Crystal  Space group  System  Method  Remark  DOS near E_F (about ±0.4 eV) [states/eV per atom]
IrCoSi4  R-3m, no. 166  neutral cobalt self-interstitial, calculated in a cell of 24 atoms  PBEsol  -  0.339
Nb6CN2  P-31m, no. 162  -  r2SCAN  -  0.349
MoN  P63/mmc, no. 194  oxygen atom occupying a nitrogen lattice site, 25% O-doped  RPBE  -  0.591
NbW2Mo2  I4mm, no. 107  -  PBE  -  0.452
MnP-type NiSi  Pnma, no. 62  -  r2SCAN  -  0.263
WSnS2Te2  Imm2, no. 44  -  PBEsol  -  0.451
ZrTa5Au2  P-4m2, no. 115  -  PBEsol  doubtful  0.945
CaSb2  P21/m, no. 11  lead atom occupying an antimony lattice site (6-fold site), substitution level 1/16  PBEsol  -  0.309
CSi9  I-4m2  P substituting for Si (site 1 of 5), 1 in 45  GFN1-xTB (tight binding)  -  0.116
HfCoB  P-62m, no. 189  -  PBEsol  doubtful: the average over energy may be far from the value at the Fermi level itself, and can even change the other way  0.443
CoNiSi4  P4/mmm, no. 123  neutral silicon on the cobalt site, calculated in a cell of 24 atoms  PBE  -  0.271
NiAl  R-3m, no. 166  +1.6% in-plane biaxial strain, (0001)-oriented (pseudocubic {111})  PBEsol  -  0.500